DFT results

compound  space group  method  result
ordered Rb0.5K0.5SrBi  P4mm, #99  r2SCAN+rVV10  shortest Sr–Bi distance 3.36 Å; shortest K–Bi distance 3.56 Å; shortest Rb–Bi distance 3.62 Å
Mg3RhBi  Pmma  DFT (r2SCAN)  shortest Mg–Rh distance 2.67 Å; Bi–Bi nearest-neighbor distance 3.13 Å
Pd2ZnAl8  C2/m, #12  DFT (r2SCAN)  Al–Al nearest-neighbor distance 2.46 Å; shortest Pd–Al distance 2.56 Å; shortest Zn–Al distance 2.56 Å
Cr2Rh3Ir3  Pm, #6  DFT (r2SCAN)  shortest Cr–Ir distance 2.64 Å; shortest Cr–Rh distance 2.65 Å
TbAgTe2  P-421m, #113  r2SCAN+rVV10  shortest Ag–Te distance 2.89 Å; shortest Tb–Te distance 3.02 Å
Yb6Mn23  Fm-3m, #225  DFT (r2SCAN)  Mn–Mn nearest-neighbor distance 2.59 Å; shortest Yb–Mn distance 3.09 Å
Nb4Mn5Al  P4/mmm, #123  DFT (r2SCAN)  shortest Nb–Mn distance 2.64 Å; shortest Mn–Al distance 2.66 Å
Sc4PdSnO  Cmcm  DFT (r2SCAN)  shortest Sc–O distance 2.16 Å; shortest Sc–Pd distance 2.61 Å; shortest Sc–Sn distance 2.86 Å